Computed values

Zr5Si3B (P63/mcm) by DFT (r2SCAN) => formation energy -0.87 eV per atom
Sr2ErMoO6 (P21/c) by hybrid DFT (HSE06) (remark: 4f levels left out) => computed least direct gap 1.33 eV
CuCd2GaSe2S2 (Cm) by r²SCAN+rVV10 => formation energy -0.59 eV per atom
monoclinic NpO4Ta (C2/c) by DFT (r2SCAN) => elongation of the equilibrium shape 1.17, flatness of the equilibrium shape 1.265, share of the equilibrium shape on its main form of face 24 %, mean surface energy of the equilibrium shape 1.00 J/m², formation energy of a 5 nm particle -3.255 eV per atom, sphericity of the equilibrium shape 0.92
tetragonal CdCuF4 (I4/mcm), (100) surface plane by r²SCAN+U+rVV10 => ionization energy 8.74 eV
A-type La2O3, (01-11) surface plane by HSE06, as a correction to r²SCAN => electron affinity by HSE06 0.63 eV, ionisation energy by HSE06 5.91 eV; vs measured: La2O3 (P-3m1): electron affinity = 1.9 eV
tetragonal BaRu2Sb2 (I4/mmm), V_Ru^× defect by DFT (r2SCAN) => change of the net moment by a vacancy 0.00 μB
Cr3B2 (P4/mbm), (201) surface, slab: large by DFT (r2SCAN) => adsorption energy of O by r2SCAN -1.58 eV
orthorhombic O5V2 (Pnma), (001) surface plane by DFT (r2SCAN) => surface energy 0.09 J/m²
cubic As7Ga8P (F-43m), V_As defect by the study of a defect in DD-RSH-CAM (with r²SCAN's lattice and size correction) => distance of the anion vacancy's deepest level from a band edge, by DD-RSH-CAM 0.07 eV
hexagonal HgN2Ti3 (P6_3/mmc), (10-10) surface plane by DFT (r2SCAN) (remark: on (10−10), next to Ti) => barrier to splitting adsorbed H2O in r2SCAN 0.29 eV, energy of H2O's fragments side by side in r2SCAN -3.13 eV, transition-state energy for splitting H2O in r2SCAN -0.622 eV
orthorhombic NiSi2Th (Cmcm) by DFT (r2SCAN) => bulk modulus 143 GPa
orthorhombic AgCoSc2Sn2 (Pmc2_1), (102) surface plane by r²SCAN+rVV10 => surface energy 1.35 J/m²
Mg6Pb2Si (Immm), (001) surface by DFT (r2SCAN) => surface energy 0.64 J/m²
ScNb2O6 (P21/c), (010) surface by DFT (r2SCAN) => surface energy 0.97 J/m²
alpha-MoO3 (Pnma) by the RPA on parting layers (on PBEsol's orbitals, with r²SCAN+D4's spacing and relaxation) => exfoliation energy by the RPA 20.4 meV/Å²
tetragonal MgY3Zn4 (P4/mmm) by DFT (r2SCAN) => computed band gap 0.00 eV
cubic As4GeSe8 (F-43m) by G0W0@r²SCAN (with r²SCAN's spin-orbit coupling added) => computed least direct gap by G0W0 with spin-orbit coupling 1.40 eV, computed excess of the least direct gap over the band gap by G0W0 with spin-orbit coupling 0.49 eV
monoclinic BN3Ti4 (C2/m), (31-1) surface plane by DFT (r2SCAN) => work function 3.40 eV
orthorhombic AsCuGeS (I2_12_12_1), (011) surface plane by DFT (r2SCAN) => surface energy 0.61 J/m²
rhombohedral Be3W (R-3m) by DFT (r2SCAN) => computed band gap 0.00 eV
tetragonal Pd2PrSi2 (I4/mmm) by DFT (r2SCAN) => formation energy -0.96 eV per atom
monoclinic F3Ga4Ge2HO9 (Pc) by DFT (r2SCAN) => volume 10.4 Å³ per atom
CaZn(CO3)2 (R-3), (10-14) surface by DFT (r2SCAN) => surface energy 0.49 J/m²